r²SCAN gives a neutral Au-site vacancy (site 2 of 2) in InAu2Pd (space group I-4m2) (32-atom cell, from the pure elements) a defect formation energy of 0.4 eV.
PBEsol gives a neutral Hf vacancy (site 2 of 3) in Hf5ZrC2N4 (space group P-3m1) (36-atom cell, from the pure elements) a defect formation energy of 2.6 eV.
rev-vdW-DF2 gives a neutral Zn-on-Mg antisite (next to 7 Mg, 1 Y and 6 Zn) in Zn5YMg7 (space group Cm) (26-atom cell, from the pure elements) (remark: doubtful: it includes the strain energy of another functional's geometry) a defect formation energy of 0.1 eV.
HSE06+D3(BJ) predicts that a neutral Se interstitial in elemental selenium (space group P2_12_12_1) (32-atom cell, from the pure elements) (remark: doubtful: it includes the strain energy of another functional's geometry) has a defect formation energy of 0.1 eV.
PBEsol predicts that a neutral N-site vacancy (site 6 of 6) in NbTi3Zr2N6 (space group Pmm2) (48-atom cell, from the pure elements) has a defect formation energy of 2.5 eV.
MACE-MPA-0 (machine-learned potential) gives a neutral Sr-on-Pt antisite (12-fold site) in Pt3SrP (space group Pm) (30-atom cell, from the pure elements) a defect formation energy of 1.0 eV.
SevenNet-0 (machine-learned potential) gives a neutral O interstitial in Sr3GeSe4 (space group Pmn21) (32-atom cell, from the pure elements) a defect formation energy of -1.4 eV.
vdW-DF-cx gives a neutral Ag-on-Zn antisite in LaAg2Zn (space group R-3m) (32-atom cell, from the pure elements) (remark: doubtful: it includes the strain energy of another functional's geometry) a defect formation energy of 0.1 eV.
r²SCAN gives a neutral Se-site vacancy (next to 4 Zn) in ordered Cd0.375Zn0.625S0.625Se0.375 (space group P1) (32-atom cell, from the pure elements) a defect formation energy of 4.1 eV.
r²SCAN gives a neutral Sc-site vacancy in Al3MnSc3Si2 (space group P31m) (27-atom cell, from the pure elements) (remark: not the ground state) a defect formation energy of 3.0 eV.
MACE-MPA-0 (machine-learned potential) predicts that a neutral Cu-on-Pd antisite in PdCu2 (space group I4/mmm) (27-atom cell, Pd-rich) has a defect formation energy of 0.5 eV.
r²SCAN predicts that a neutral Cu-site vacancy in AlCuCr (space group P4/nmm) (24-atom cell, from the pure elements) has a defect formation energy of 0.9 eV.